Calculated properties

Formula	Symmetry	Theory	Mean bond length between the Sb site and its 6 nearest neighbours [Å]
Sb2GeTe4	C2/m	PBEsol	3.066
GaAl<sub>2</sub>In<sub>3</sub>Sb<sub>6</sub>	#12	PBEsol	2.939
BiSbO<sub>4</sub> (bismuth antimonate)	#8	r2SCAN	1.979
YNa<sub>2</sub>SbO<sub>4</sub>	#10	r2SCAN	2.342
CuBaSbSe<sub>3</sub>	#11	PBEsol	2.858